DFT results

Compound & Theory & Remark & Schottky barrier to the conduction band [eV] & Schottky barrier to the valence band [eV] \\
\hline
GaN(0001) contacted by Fe2B & r2SCAN with HSE06 band edges & this method failed its lab check & 1.31 & 1.84 \\